Q: What does r2SCAN on r2SCAN+rVV10 geometries give for a Hf atom (in HfI3; bonded to 3 I, and to 3 F of the surface) of reacted HfI4 (split into HfI3 (on F) and I (on Hf)) on surface-fluorinated (-111)-oriented monoclinic HfO2 (fluorine areal density 18.3 nm⁻²) (coverage 0.76 per nm²) (remark: the surface is metastable, as it has a lower form; other products may be lower)?
A: The ground-state q_Bader(Hf) is 2.25 e, the net Bader charge of the core-ionized hafnium atom, core-hole charge included is 2.10 e and the ΔN_Bader of the adsorbate (core-hole state minus ground state, overestimates charge transfer) is 0.20.